DFT results

TiNb₂MoN₄ [P-6m2, hexagonal]
functional: DFT (PBE)
energy of formation: -1.0 eV/atom

NiAs-type titanium monosulphide, (10-10) surface plane, 13.8 Å slab
functional: DFT (PBEsol)
density of states within about 0.2 eV of the Fermi level: 0.854 states/eV per atom

beta-Si3N4 [P63/m], neutral N vacancy (site 1 of 2), 42-atom cell
functional: optB88-vdW
calculated widest gap near the Fermi level: 2.357 eV
calculated gap between filled and empty levels: 0.000 eV
experimental value: undoped Si3N4 (amorphous): band gap = 5.0 eV (approximate value)

lanthanum copper oxyselenide [P4/nmm, tetragonal], (100) surface plane, 6.0 Å slab
functional: RPBE
remark: doubtful: it includes the strain energy of another functional's geometry
surface energy: 0.7 J/m2